Simulation summary

crystal  case  method  remark  result
monoclinic HfO2(-111) hydroxylated to 2.3 bridged and 2.3 terminal OH groups/nm²  C atom (in a molecule with no bond to the surface; bonded to H, 2 C and Ru; one of 8 alike) of intact adsorbed Ru(EtCp)2, adsorbed at an areal density of 0.76/nm²  HSE06 ΔSCF on r2SCAN+rVV10 geometries  its lab check passed, but had no case like this  core-level C 1s binding energy (from the vacuum level of the adsorbate-free surface, calibrated to one measured line) 289.62 eV
alpha-quartz silica  F_i center, total spin moment of 1 μB in the 0 charge state and 0 μB in the -1 charge state  HISS  such values missed their lab check  vertical emission energy if radiative (electron capture at charge 0) 3.66 eV; vertical photoionization energy (electron release from charge -1) 8.00 eV; vertical emission energy if radiative (hole capture at charge -1) 0.97 eV; vertical photoionization energy (hole release from charge 0) 5.31 eV